Computed values

| crystal | symmetry | case | theory | remark | energy of substitution [eV] |
|---|---|---|---|---|---|
| Mg4Ag2Cu | R-3m, #166 | Sn_Mg (11-fold site), site fraction 1/16 | r2SCAN+rVV10 | - | -0.23 |
| Ti2TaNbC4 | P4mm, #99 | Hf_Ti (site 1 of 2), site fraction 1/8 | r2SCAN-L | doubtful: it includes the strain energy of another functional's geometry | 0.05 |
| CaTl2O4 | Cmcm, #63 | Ba_Ca, site fraction 1/6 | rev-vdW-DF2 | doubtful: it includes the strain energy of another functional's geometry | 0.92 |
| GeSiO4 | Cmmm | P substituting for O (next to 2 Ge and 1 Si), 1 in 32 | PBEsol | - | 8.32 |
| titanium trisulfide | P2_1/m, #11 | Cu_Ti, site fraction 1/8 | PBEsol | doubtful: it includes the strain energy of another functional's geometry | 5.20 |
| Mg2GeO4 | Fd-3m | Te substituting for Mg, 1 in 16 | HSE06 | - | 9.69 |
| GaAl4AsSb4 | R3m, #160 | P_Sb (site 3 of 4), site fraction 1/28 | HSE06 | - | -0.67 |
| H4CrO2Cl2 | C2/m, #12 | S_O, site fraction 1/6 | SCAN+rVV10 | not the ground state; doubtful: it includes the strain energy of another functional's geometry | 3.36 |
| GeBi4Se7 | P-3m1, #164 | Br_Se (site 1 of 4), site fraction 1/21 | r2SCAN+rVV10 | - | 0.17 |
| La3Zn2 | I4/mmm, #139 | Y_La (13-fold site), site fraction 1/15 | PBEsol | - | -0.02 |
| CaRh4P3 | P4/mmm | Fe substituting for Rh, 1 in 16 | TM | doubtful: it includes the strain energy of another functional's geometry | 0.60 |
| HfPdIn | P31m, #157 | Sn_In, site fraction 1/9 | OFR2 | doubtful: it includes the strain energy of another functional's geometry | -0.10 |